Simulation summary

Crystal & Space group & System & Functional & Local spin population from Voronoi analysis [electrons] \\
\hline
alpha-Al2O3 & R-3c & Zr on Al's site next to interstitial H, charge -1, spin 1/2, about C1 symmetry, nucleus: Zr with 1 H at 1.77 Å and 6 O at 2.07 to 2.22 Å, part of the defect and with the most spin & PBEsol on HSE06 geometries & 0.610 \\